Simulation summary

clean Si0.75Ge0.25(001)-2×1, band of the bend of SiH bonded to Ge and two Si (2 modes per cell) at the reacting site after the step GeH4(g) → GeH3* + H* (at the two atoms of one dimer (bare Si and bare Si)), 2.4 nm² cell / r2SCAN+rVV10 (remark: the product may have lower forms) / lower end of the band's harmonic frequency range: 608 1/cm / ν̃_harm of the band's highest-wavenumber component: 620 1/cm
OH-terminated 4H-SiC(0001) (one OH per surface Si atom), C atom (bonded to 3 H and Al; one of 2 alike) of intact adsorbed AlMe2Cl, coverage 1.02 per nm² / r2SCAN ΔSCF on r2SCAN+rVV10 geometries (remark: its lab check passed, but had no case like this; an idealized termination) / C 1s BE (vs. E$_{vac}$ of the adsorbate-free surface, one-point calibration to experiment): 287.56 eV / ΔBE(C 1s) vs. the substrate peak: -0.09 eV / C 1s XPS shift due to initial-state effects, measured from the substrate's own peak: -1.86 eV / final-state (screening) contribution to the C 1s binding energy shift from the substrate line: 1.77 eV